DFT results

| Formula | System | Functional | Remark | Molecular adsorption energy (negative if bound) [eV] |
|---|---|---|---|---|
| methylated amorphous SiO₂ as a model for SiOCH, with 2.8 Si–CH₃ nm⁻² and 1.4 OH nm⁻² | methylsilane adsorbed, 1.45 nm² supercell | r2SCAN+rVV10 | not checked against measurements; one patch of a glass that a learned potential made; the slab may have a lower form | -0.40 |
| a-TiO₂ (4.1 OH/nm²) | tetrakis(dimethylamido)hafnium adsorbed on a full inhibitor layer of butanethiol (bound by BuSH + OH* → C4H9S* + H2O; 2.7 per nm²), less one molecule per cell,, 1.46 nm² supercell | HSE06-D3(BJ)//r2SCAN+rVV10 | not checked against measurements; one patch of a glass that a learned potential made | -2.00 |
| clean (0001) surface of ruthenium | RuO4 adsorbed on a full inhibitor layer of 3-hexyne (bound by hexyne → C6H9* + ½ H2; 3.2 per nm²), less one molecule per cell,, 1.57 nm² supercell | rev-vdW-DF2//r2SCAN+rVV10 | not checked against measurements | -3.26 |
| amorphous HfO2 with 6.7 OH per nm² | pentanenitrile adsorbed, 1.19 nm² cell | HSE06-D3(BJ)//r2SCAN+rVV10 | not checked against measurements; one patch of a glass that a learned potential made | -1.23 |